loss of one F atom from adsorbed SiF$_2$N(CH$_3$)$_2$ to the Si/Ti-terminated Ti$_5$Si$_3$(0001) surface, leaving SiFN(CH$_3$)$_2$* and F* by harmonic transition-state theory on RPBE//rev-vdW-DF2 (remark: the program warned about an electronic state; the barrier may be too low, as DFT didn't follow the whole path) → log₁₀ of the forward rate constant k$_f$ (s⁻¹) at 200 °C 6.9, log₁₀ of the forward rate constant k$_f$ (s⁻¹) at 300 °C 7.9, log₁₀ of the forward rate constant k$_f$ (s⁻¹) at 400 °C 8.7, log10 of the site-normalized backward rate constant in s⁻¹ at unit coverages, 300 °C 2.8
amorphous In-Ga oxide (In:Ga = 2:1), In atom (with a share of the trapped electrons; neighbours O at 2.18, 2.24 and 2.31 Å; nearest metal Ga at 3.09 Å; 2.82 Å from the defect) at interstitial H (charge -1; as a hydroxyl; nearest metals Ga at 2.3 Å, In at 2.4 Å, In at 2.5 Å, In at 2.7 Å and In at 2.8 Å) by r2SCAN meta-GGA (remark: a learned potential made the glass; it may ionize in a larger cell; metals trap two of the electrons, and in HSE06 such forms are almost never as stable as charge +1) → n$_s$(defect) − n$_s$(no defect) within the same atom's sphere 0.27
alpha-Al$_2$O$_3$, cobalt incorporated on the aluminum sublattice (CoAl), charge -1, spin 3/2, about C3 symmetry, nucleus: O with 3 Al at 1.81 to 1.93 Å and 1 Co at 2.14 Å, 2.14 Å from the atom with the most spin, mean of 3 alike by HSE06 hybrid DFT → site-projected net spin of p character (PAW sphere) 0.032 electrons
an extra He atom in amorphous Ru50Ta50, in one cell, at the highest saddle of the easiest endless path, with nearby atoms Ta 2.00, Ta 2.01, Ta 2.25, Ta 2.36, Ta 2.53 Å away by r2SCAN meta-GGA (remark: a learned potential made the glass; no mode is imaginary here, as the unstable one also moves the host) → vibrational frequency ν$_{min}$ of He (lowest of 3 modes, fixed host) 110 1/cm, intermediate of the three vibrational eigenfrequencies of the He atom in a static host 389 1/cm, vibrational frequency ν$_{max}$ of He (highest of 3 modes, fixed host) 549 1/cm
wurtzite BeO (space group P63mc), F on O's site, net spin 1 μB at charge 0 and 0 μB at charge -1 by HSE06 hybrid DFT (remark: one charge is never the lowest (negative U); such values missed their lab check) → structural relaxation energy of the q = 0 state from the atomic positions of the q = -1 state 2.46 eV, S$_{HR}$ in charge state 0, from the geometry of charge state -1 39, 1D effective phonon energy ħΩ, charge 0, 0/-1 CCD 58 meV, structural relaxation energy of the q = -1 state from the atomic positions of the q = 0 state 2.29 eV, S$_{HR}$ in charge state -1, from the geometry of charge state 0 31, 1D effective phonon energy ħΩ, charge -1, 0/-1 CCD 69 meV
CH$_3$ on CH$_3$O-covered, Al-terminated Al$_3$Ta(110) (CH$_3$O coverage 8.6 nm⁻²), supercell area of 1.4 nm² by rev-vdW-DF2 (remark: this method missed its lab check on clean surfaces; the surface itself rearranges; the layer rearranges into a higher form than its reference, and a lower one may exist; the layer has a lower arrangement that the search missed) → E$_{ads}$ (negative if bound) -1.73 eV, adsorption energy relative to that on the clean surface (positive = destabilized) 0.40 eV
a-InZnO (In:Zn = 1:5), O atom (neighbours Zn at 1.91 Å (which has 4 O), Zn at 1.96 Å (3 O), Zn at 2.03 Å (4 O), In at 2.16 Å (5 O); 2.51 Å from the defect) at an O vacancy (charge 0; the missing O was bonded to 1 In and 3 Zn; nearest metals Zn at 1.7 Å, Zn at 1.7 Å, Zn at 1.7 Å, In at 2.5 Å and In at 3.4 Å) by r²SCAN ΔSCF (remark: not checked against measurements; a learned potential made the glass) → O 1s binding energy relative to the average for oxygen in the defect-free film -0.06 eV
GaAl$_7$N$_8$ (space group Cm, No. 8), cerium incorporated on the gallium sublattice (CeGa), ordered alloy by DD-RSH-CAM (remark: not checked against measurements) → ZPL (h⁺ capture at q = 0) 3.21 eV, E$_{rel}$ (h⁺ capture at q = 0) 0.84 eV, mean energy of the phonons coupled to hole capture by a centre of charge 0 85 meV, S (Huang–Rhys, lower bound) for h⁺ capture at q = 0 9.8, classical barrier ΔE$_b$ for non-radiative hole capture in the 0 charge state 1.67 eV, photoluminescence peak energy for radiative recombination of a valence-band hole with the defect in charge state 0 2.37 eV